{"formula": "Hg₅S₄Se", "sg": "Cm, No. 8", "xc": "SevenNet-0 (machine-learned potential)", "shear modulus (VRH average) [GPa]": 11.26, "isotropic Young's modulus in the Voigt–Reuss–Hill (VRH) scheme [GPa]": 31.22, "Poisson's ratio from the Hill-averaged bulk and shear moduli": 0.387, "polycrystalline P-wave velocity [km/s]": 2.903, "polycrystalline shear wave velocity [km/s]": 1.249, "θ_D^el [K]": 138.6}
{"formula": "CuFePd₂", "sg": "P4/mmm, No. 123", "xc": "EAM (force field)", "shear modulus (VRH average) [GPa]": 47.32, "isotropic Young's modulus in the Voigt–Reuss–Hill (VRH) scheme [GPa]": 129.6, "C11 [GPa]": 245.5, "C12 [GPa]": 105.4, "C13 [GPa]": 150.7, "C33 [GPa]": 181.6}
{"formula": "Mo₅V₃", "sg": "Im3̄m, No. 229", "xc": "PET-OMAD-S (machine-learned potential)", "shear modulus (VRH average) [GPa]": 71.15, "isotropic Young's modulus in the Voigt–Reuss–Hill (VRH) scheme [GPa]": 193.4, "C11 [GPa]": 376.1, "C12 [GPa]": 155.0, "C44 [GPa]": 52.58, "Poisson's ratio from the Hill-averaged bulk and shear moduli": 0.359}
{"formula": "cubic perovskite BaO₃Si", "xc": "MACE-MPA-0 (machine-learned potential)", "shear modulus (VRH average) [GPa]": 100.9, "isotropic Young's modulus in the Voigt–Reuss–Hill (VRH) scheme [GPa]": 255.1, "C11 [GPa]": 226.1, "C12 [GPa]": 157.1, "C44 [GPa]": 199.2, "Poisson's ratio from the Hill-averaged bulk and shear moduli": 0.264}
{"formula": "AsGa₆N₂P₂Sb", "sg": "P1, No. 1", "xc": "PET-MAD-S 1.6 (machine-learned potential)", "shear modulus (VRH average) [GPa]": 52.46, "isotropic Young's modulus in the Voigt–Reuss–Hill (VRH) scheme [GPa]": 131.4, "Poisson's ratio from the Hill-averaged bulk and shear moduli": 0.253, "empirical Vickers hardness estimate [GPa]": 7.921, "polycrystalline P-wave velocity [km/s]": 5.461, "polycrystalline shear wave velocity [km/s]": 3.140}
{"formula": "PtAl4Si", "sg": "P4/mmm", "xc": "PET-OMat-S (machine-learned potential)", "shear modulus (VRH average) [GPa]": 37.50, "isotropic Young's modulus in the Voigt–Reuss–Hill (VRH) scheme [GPa]": 98.97, "C11 [GPa]": 151.8, "C12 [GPa]": 65.74, "C13 [GPa]": 69.62, "C33 [GPa]": 115.3}
{"formula": "Sr₄Zn", "sg": "Pm3̄m, No. 221", "xc": "PET-OMat-S (machine-learned potential)", "shear modulus (VRH average) [GPa]": 6.02, "isotropic Young's modulus in the Voigt–Reuss–Hill (VRH) scheme [GPa]": 15.78, "C11 [GPa]": 21.78, "C12 [GPa]": 9.85, "C44 [GPa]": 6.07, "Poisson's ratio from the Hill-averaged bulk and shear moduli": 0.310}
{"formula": "TaNiCu", "sg": "P-6m2", "xc": "EAM (force field)", "shear modulus (VRH average) [GPa]": 53.87, "isotropic Young's modulus in the Voigt–Reuss–Hill (VRH) scheme [GPa]": 143.9, "C11 [GPa]": 208.2, "C12 [GPa]": 100.4, "C13 [GPa]": 98.69, "C33 [GPa]": 319.9}
{"formula": "cubic NiP₂", "xc": "GGA-PBEsol", "shear modulus (VRH average) [GPa]": 104.8, "isotropic Young's modulus in the Voigt–Reuss–Hill (VRH) scheme [GPa]": 259.6, "C11 [GPa]": 379.9, "C12 [GPa]": 58.06, "C44 [GPa]": 78.15, "Poisson's ratio from the Hill-averaged bulk and shear moduli": 0.238}
{"formula": "BaBrSe", "sg": "Immm, No. 71", "xc": "GGA-PBEsol", "shear modulus (VRH average) [GPa]": 5.90, "isotropic Young's modulus in the Voigt–Reuss–Hill (VRH) scheme [GPa]": 16.38, "Poisson's ratio from the Hill-averaged bulk and shear moduli": 0.388, "polycrystalline P-wave velocity [km/s]": 2.633, "polycrystalline shear wave velocity [km/s]": 1.125}
{"formula": "RbCdYCl6", "sg": "P312", "xc": "PET-MAD-S 1.6 (machine-learned potential)", "shear modulus (VRH average) [GPa]": 6.17, "isotropic Young's modulus in the Voigt–Reuss–Hill (VRH) scheme [GPa]": 16.25, "C11 [GPa]": 30.62, "C12 [GPa]": 15.62, "C13 [GPa]": 10.73, "C33 [GPa]": 13.31}
{"formula": "SnSi3Ge3C", "sg": "Cm", "xc": "GGA-PBEsol", "shear modulus (VRH average) [GPa]": 45.55, "isotropic Young's modulus in the Voigt–Reuss–Hill (VRH) scheme [GPa]": 116.3, "maximum zone-centre vibrational frequency of the computational cell [cm⁻¹]": 623.5, "mixing energy relative to SnSi₆C and SnGe₆C in the Cm structure [meV per atom]": 26.52, "Poisson's ratio from the Hill-averaged bulk and shear moduli": 0.277, "empirical Vickers hardness estimate [GPa]": 6.878}
{"formula": "Mg2HgCd3S3Te3", "sg": "P31m", "xc": "LDA", "shear modulus (VRH average) [GPa]": 14.89, "isotropic Young's modulus in the Voigt–Reuss–Hill (VRH) scheme [GPa]": 40.73, "maximum zone-centre vibrational frequency of the computational cell [cm⁻¹]": 359.3, "mixing energy relative to MgCdSTe and HgCdSTe in the P3m1 structure [meV per atom]": 0.140, "Poisson's ratio from the Hill-averaged bulk and shear moduli": 0.368, "polycrystalline P-wave velocity [km/s]": 3.661}
{"formula": "Zr3TiSe8", "sg": "Cm", "xc": "MACE-MPA-0 (machine-learned potential)", "shear modulus (VRH average) [GPa]": 21.54, "isotropic Young's modulus in the Voigt–Reuss–Hill (VRH) scheme [GPa]": 56.24, "maximum zone-centre vibrational frequency of the computational cell [cm⁻¹]": 209.6, "Poisson's ratio from the Hill-averaged bulk and shear moduli": 0.306, "polycrystalline P-wave velocity [km/s]": 3.694, "polycrystalline shear wave velocity [km/s]": 1.954}
{"formula": "PbPtS2Se2", "sg": "Imm2", "xc": "PET-OMat-S (machine-learned potential)", "shear modulus (VRH average) [GPa]": 15.69, "isotropic Young's modulus in the Voigt–Reuss–Hill (VRH) scheme [GPa]": 39.84, "Poisson's ratio from the Hill-averaged bulk and shear moduli": 0.270, "polycrystalline P-wave velocity [km/s]": 2.763, "polycrystalline shear wave velocity [km/s]": 1.551, "θ_D^el [K]": 172.4}
{"formula": "SiSrZn₃", "sg": "I4mm, No. 107", "xc": "PET-MAD-S 1.6 (machine-learned potential)", "shear modulus (VRH average) [GPa]": 41.41, "isotropic Young's modulus in the Voigt–Reuss–Hill (VRH) scheme [GPa]": 101.8, "C11 [GPa]": 117.5, "C12 [GPa]": 22.96, "C13 [GPa]": 45.98, "C33 [GPa]": 99.23}
{"formula": "GeMo₂Si₃", "sg": "Amm2, No. 38", "xc": "PET-MAD-S 1.6 (machine-learned potential)", "shear modulus (VRH average) [GPa]": 173.8, "isotropic Young's modulus in the Voigt–Reuss–Hill (VRH) scheme [GPa]": 396.3, "Poisson's ratio from the Hill-averaged bulk and shear moduli": 0.140, "polycrystalline P-wave velocity [km/s]": 7.678, "polycrystalline shear wave velocity [km/s]": 4.966, "θ_D^el [K]": 678.0}
{"formula": "Ir₂Si", "sg": "Fm3̄m, No. 225", "xc": "PET-OMat-S (machine-learned potential)", "shear modulus (VRH average) [GPa]": 39.17, "isotropic Young's modulus in the Voigt–Reuss–Hill (VRH) scheme [GPa]": 111.8, "Poisson's ratio from the Hill-averaged bulk and shear moduli": 0.426, "polycrystalline P-wave velocity [km/s]": 4.492, "polycrystalline shear wave velocity [km/s]": 1.608, "θ_D^el [K]": 220.2}
{"formula": "CScY", "sg": "P2/m, No. 10", "xc": "PET-OMat-S (machine-learned potential)", "shear modulus (VRH average) [GPa]": 33.87, "isotropic Young's modulus in the Voigt–Reuss–Hill (VRH) scheme [GPa]": 86.27, "Poisson's ratio from the Hill-averaged bulk and shear moduli": 0.274, "polycrystalline P-wave velocity [km/s]": 5.246, "polycrystalline shear wave velocity [km/s]": 2.929, "θ_D^el [K]": 355.0}
{"formula": "NiTi₂W", "sg": "P4/mmm, No. 123", "xc": "EAM (force field)", "remark": "doubtful: it relaxed to a cell whose proportions differ from the given one's by over 8%", "shear modulus (VRH average) [GPa]": 64.84, "isotropic Young's modulus in the Voigt–Reuss–Hill (VRH) scheme [GPa]": 171.7, "C11 [GPa]": 227.1, "C12 [GPa]": 131.7, "C13 [GPa]": 140.4, "C33 [GPa]": 188.9}
{"formula": "GaInS₂Te", "sg": "Cmc2₁, No. 36", "xc": "PET-OMAD-S+D3(BJ) (machine-learned potential)", "shear modulus (VRH average) [GPa]": 27.09, "isotropic Young's modulus in the Voigt–Reuss–Hill (VRH) scheme [GPa]": 66.47, "maximum zone-centre vibrational frequency of the computational cell [cm⁻¹]": 377.0, "mixing energy relative to InGaTe₃ and InGaS₃ in the Cmc21 structure [meV per atom]": 5.069, "Poisson's ratio from the Hill-averaged bulk and shear moduli": 0.227}
{"formula": "V3Ru2Ir", "sg": "C2/m", "xc": "PET-OMat-S (machine-learned potential)", "shear modulus (VRH average) [GPa]": 78.63, "isotropic Young's modulus in the Voigt–Reuss–Hill (VRH) scheme [GPa]": 212.6, "Poisson's ratio from the Hill-averaged bulk and shear moduli": 0.352, "polycrystalline P-wave velocity [km/s]": 5.599, "polycrystalline shear wave velocity [km/s]": 2.678, "θ_D^el [K]": 373.7}
{"formula": "Al₇As₃NP₃", "sg": "R3m, No. 160", "xc": "PET-OMat-S+D3(BJ) (machine-learned potential)", "shear modulus (VRH average) [GPa]": 36.11, "isotropic Young's modulus in the Voigt–Reuss–Hill (VRH) scheme [GPa]": 94.87, "C11 [GPa]": 128.9, "C12 [GPa]": 70.48, "C13 [GPa]": 46.32, "C33 [GPa]": 182.8}
{"formula": "SSc₂Te", "sg": "R3m, No. 160", "xc": "PET-OMat-S (machine-learned potential)", "shear modulus (VRH average) [GPa]": 48.11, "isotropic Young's modulus in the Voigt–Reuss–Hill (VRH) scheme [GPa]": 120.3, "C11 [GPa]": 130.6, "C12 [GPa]": 41.82, "C13 [GPa]": 57.74, "C33 [GPa]": 153.1}